Calculated properties

Within DFT-PBE, a sheet of Al1 Ga2 In3 Se6 (remark: doubtful: the cell and its end members may not have kept one structure) is found to have an energy of mixing from AlGa5Se6 and AlIn5Se6 as such sheets of 3.727 meV/atom. Within DFT-PBE, a sheet of Al1 Ga1 In4 Se6 (remark: doubtful: the cell and its end members may not have kept one structure) is found to have an energy of mixing from AlGa5Se6 and AlIn5Se6 as such sheets of -0.851 meV/atom.